{"formula": "GaZnIrTi", "sg": "No. 216", "xc": "PBEsol+DMFT", "maximum long-time d-shell magnetic moment in the paramagnetic phase [μB]": 0.000, "maximum instantaneous local moment of a d shell [μB]": 1.608}
{"formula": "PdCa₃Ge₃", "sg": "No. 63", "case": "neutral native Ge interstitial, 28-atom cell", "xc": "PBEsol+DMFT", "maximum long-time d-shell magnetic moment in the paramagnetic phase [μB]": 0.004, "maximum instantaneous local moment of a d shell [μB]": 0.656}
{"formula": "ZrNbTe4", "sg": "P-3m1", "xc": "PBEsol+DMFT", "maximum long-time d-shell magnetic moment in the paramagnetic phase [μB]": 0.323, "maximum instantaneous local moment of a d shell [μB]": 1.806}
{"formula": "NbTa₂Hf₃C₆", "sg": "No. 2", "xc": "PBEsol+DMFT", "maximum long-time d-shell magnetic moment in the paramagnetic phase [μB]": 0.062, "maximum instantaneous local moment of a d shell [μB]": 1.651}